Simulation summary

r²SCAN with HSE06 band edges run on CaCuAs in P6_3/mmc, substitutional C impurity at the As site (C_As) finished: trap level Et − Ev (-1/0) = 0.01 eV, trap depth Ec − Et (-1/0) = 0.51 eV